| Formula | Symmetry | Theory | Remark | Total magnetic moment per atom [μ_B/atom] |
|---|---|---|---|---|
| TiVGaN (titanium vanadium gallium nitride) | No. 186 | GGA-PBEsol | - | 0.00 |
| GaVO4 (gallium vanadium oxide) | No. 82 | r2SCAN meta-GGA | - | 0.00 |
| RbLaSe4 (rubidium lanthanum selenide) | No. 125 | r2SCAN+rVV10 | - | 0.00 |
| TiAsTe | No. 71 | r2SCAN+rVV10 | - | 0.00 |
| ordered Hg0.75Zn0.25S | No. 215 | r2SCAN+rVV10 | - | 0.00 |
| NaY(SeO3)2 | No. 146 | r2SCAN+rVV10 | - | 0.00 |
| Sn(PO4)F | No. 62 | r2SCAN meta-GGA | - | 0.00 |
| Fe-Sn compound Fe3Sn7 | No. 229 | r2SCAN meta-GGA | - | 0.00 |
| beta-PrZnPO | - | HSE06 hybrid DFT | 4f moments left out | 0.00 |
| ZrNb2N2 | R-3m | r2SCAN meta-GGA | - | 0.00 |
| CsSrHg4 | P6/mmm | r2SCAN meta-GGA | - | 0.00 |
| Zr12Tl3Sn | Pmmm | r2SCAN meta-GGA | the magnetic order is undecided | 0.10 |